compound, case, functional, remark, mean internuclear distance r of the bonds taking part in the stretch [Å]
α-cristobalite SiO2(101) with 4.9 single silanols per nm², "band of the O-H stretch of weakly hydrogen-bonded OH bonded to Hf and Si (one mode per cell) at the reacting site after the step O-HfCl3* + H2S → O-HfCl2(SH)* + HCl (earlier: HfCl4 binds at O-H and loses Cl as HCl), 1.6 nm² cell", GGA-PBEsol, the product may have lower forms, 0.993
β-Si3N4(0001) with 6.0 NH2 and 6.0 NH per nm², "band of the Si-N stretch of NH2 bonded to Si (mixed with the motion of the slab's own bonds; bend of NH bonded to two Si; one mode per cell) at the reacting site after the step N-HfCl3* + NH3 → N-HfCl2(NH2)* + HCl (earlier: HfCl4 binds at N-H and loses Cl as HCl), 1.5 nm² cell", GGA-PBEsol, the product may have lower forms, 1.745
p(2×2) asymmetric-dimer phase of bare Si(100), "band of the antisymmetric C-H stretch of CH2 bonded to C and N (the lower in wavenumber of 2 such; one mode per cell) at the reacting site after the step Hf(NEtMe)4 → Hf(NEtMe)3* + NEtMe*, cell area 1.2 nm²", GGA-PBEsol, the product may have lower forms, 1.118